Calculations on BiGaTe (space group Pm) (at 600 K) with r2SCAN+rVV10 yield a median vg of heat-carrying phonons along the direction of lowest κ of 0.81 km/s and a median phonon lifetime (heat-carrying modes, minimum-κ direction) of 23 ps.

Calculations on ordered PtTe0.5Se1.5 (space group C2/m) with HSE06 + spin-orbit coupling yield an electrical conductivity divided by relaxation time (undoped, third-best conducting axis, 300 K) of 0.0097 ×10¹⁸ per Ω m s, an electrical conductivity divided by relaxation time (undoped, third-best conducting axis, 600 K) of 0.42 ×10¹⁸ per Ω m s and an electrical conductivity divided by relaxation time (undoped, third-best conducting axis, 900 K) of 1.8 ×10¹⁸ per Ω m s.

With r²SCAN, we obtain for Ca10(O2)(PO4)6 (space group P-3) (evaluated at temperature T = 300 K) a cutoff frequency for 50% of the phonon heat transport in 100 nm grains of 73 cm^-1 and a cutoff frequency for 90% of the phonon heat transport in 100 nm grains of 220 cm^-1.

With r2SCAN+rVV10 and r2SCAN, we obtain for Si2Te3S (space group Cm) a strongest infrared line wavenumber of 421 cm^-1, a maximum IR mode intensity of 977 km/mol, a total IR intensity of 2016 km/mol and a wavenumber of the highest-lying longitudinal polar phonon of 522 cm^-1.

With r²SCAN, we obtain for BaMgO2 (space group Cmcm) (evaluated at temperature T = 300 K) a cutoff frequency for 50% of the phonon heat transport in 100 nm grains of 109 cm^-1 and a cutoff frequency for 90% of the phonon heat transport in 100 nm grains of 394 cm^-1.

With r2SCAN+U, we obtain for La2ZnFeO6 (space group R-3) an arithmetic mean of the phonon frequencies of 279 cm^-1, a TD derived from the average phonon frequency of 536 K, a maximum phonon gap width Δω_max of 0 cm^-1, a phonon zero-point energy EZP of 52.0 meV per atom and a specific heat cv at 298 K of 0.423 J/g·K.

Calculations on ZnNi2O4 (space group I4_1/a) (evaluated at temperature T = 600 K) with r2SCAN+U yield a cutoff frequency for 50% of the phonon heat transport in 100 nm grains of 97 cm^-1 and a cutoff frequency for 90% of the phonon heat transport in 100 nm grains of 261 cm^-1.

With HSE06 + spin-orbit coupling, we obtain for conduction-band electrons in KAsO2 (space group Pbcm) a maximum S²σ/τ at room temperature of 22 ×10¹⁰ W/(m K² s), a maximum S²σ/τ at 600 K of 40 ×10¹⁰ W/(m K² s) and a maximum S²σ/τ at 900 K of 48 ×10¹⁰ W/(m K² s).

With r²SCAN, we obtain for orthorhombic SnF2 a strongest infrared line wavenumber of 350 cm^-1, a maximum IR mode intensity of 244 km/mol, a total IR intensity of 1227 km/mol and a wavenumber of the highest-lying longitudinal polar phonon of 511 cm^-1.

With r2SCAN+U, we obtain for A-site-ordered perovskite HoCu3Fe4O12 (space group Im-3) an avg. on-site spring constant k of Ho of 99 N/m, an avg. on-site spring constant k of Cu of 360 N/m, an avg. on-site spring constant k of Fe of 246 N/m and an avg. on-site spring constant k of O of 207 N/m.

Calculations on Sc5Ge3 (space group P6_3/mcm) with r²SCAN yield an electrical resistivity at 300 K of 87.0 μΩ cm.

With r2SCAN+rVV10, we obtain for Cs2HgSe2 (space group Pbam) an rms vibrational amplitude of Se in the a direction at 298 K of 0.168 Å, an rms vibrational amplitude of Se in the b direction at 298 K of 0.182 Å and a root mean square atomic displacement (Se, ∥ c, 298 K) of 0.169 Å.